Computed values

- VCr2Pt8 (space group No. 71): PBEsol net magnetization 0.4 μB/atom
- RhMoO5 (space group Pmma): r2SCAN lattice parameter a 6.889 Å, unit-cell edge length b 3.749 Å, lattice parameter c 6.138 Å, crystal density 5.841 g/cc, average nearest-neighbour interatomic distance 1.891 Å, mean interatomic distance between molybdenum and its 5 nearest neighbouring atoms 1.898 Å
- In7As5Sb2 (space group No. 119), As_Sb^{×}, 28-atom supercell, referenced to the pure elements: PBEsol formation energy E_f -0.3 eV
- ScZrNi2 (space group No. 225): PBEsol formation energy from the elements -0.4 eV atom⁻¹